Calculated properties

Formula & Space group & Method & Remark & Result \\
\hline
Cl3IK2Pd & Amm2 & r2SCAN+rVV10 & - & hull distance 35 meV atom⁻¹; cohesive energy 3.17 eV/atom; density 3.28 g/cm3; formation energy E_f calculated with spin–orbit coupling (SOC) -1.504 eV/atom \\
F4KMn & P21/c & r2SCAN+U & - & density of states effective mass for electrons 12 m_e; conduction-band effective DOS at 300 K 1e+21 per cm³; energy difference from the first conduction band to the next with the same spin 0.00 eV; exchange splitting between the conduction band minima of the two spin channels 1.79 eV; hole eff. mass 4.0 m_e; effective hole mass for density of states calculations 4.4 m_e \\
Br6InLiSr2 & R3 & r2SCAN+rVV10 & - & conduction-band effective mass parallel to the ab plane 0.79 m_e; electron effective mass m_e* along the c direction 1.8 m_e \\
Au3Sc & Pmmn & r2SCAN & metallic, and in good metals electrons carry most of the heat & κ_e (Wiedemann–Franz, 300 K) 51 W/mK; bulk/shear modulus ratio 3.34; longitudinal wave speed c_L 3.58 km s⁻¹; shear sound velocity 1.66 km s⁻¹; mean sound velocity v_m 1.86 km s⁻¹; Debye temperature 212 K; κ_ph,min 0.56 W/mK \\
GdLaS3 & Pnma & r2SCAN & - & hole effective mass along the b axis 1.1 m_e; hole effective mass along the a axis 1.2 m_e; c-axis hole mass m_h,c 1.5 m_e \\
As4Ca2CeTh & P2/m & r2SCAN + SOC & - & spin splitting of the valence band 0.00 meV; VB spin-splitting coefficient α 0.00 eV Å; spin-orbit-induced spin splitting in the conduction band 0.00 meV; spin-splitting coefficient α for conduction electrons 0.00 eV Å \\
SrY5 & Amm2 & r2SCAN & - & net magnetization 0.22 T; spin polarisation at the Fermi level 25 % \\
IrMoNb6 & Amm2 & r2SCAN & - & occupation n_4d per Nb atom 4.2; occupied Nb 4d band centre relative to E_F -2.06 eV; occupation n_4d per Mo atom 5.3; occupied Mo 4d band centre relative to E_F -2.05 eV; occupation n_5d per Ir atom 7.8; occupied Ir 5d band centre relative to E_F -3.60 eV \\
MoNb4Ti4 & I4/mmm & r2SCAN & - & reflectance at 450 nm 54 %; reflectance at 550 nm 55 %; reflectance at 633 nm 59 %; reflectance at 650 nm 60 % \\
Ca4GaPt & C2/c & r2SCAN & - & net magnetization 0.017 T; spin polarisation at the Fermi level 2 % \\
LiTaO2 & P63/mmc & r2SCAN & - & elastic modulus c11 491 GPa; elastic modulus c12 124 GPa; elastic modulus c13 44.5 GPa; elastic modulus c33 267 GPa; elastic modulus c44 66.8 GPa \\
Ag2IF·H2O & P21 & r2SCAN+rVV10 & - & magnitude of e²qQ/h at the I site 410 MHz; highest-frequency I NQR line 115 MHz; V_zz(F) 1.37 ×10²¹ V/m²; η_Q(F) 0.79 \\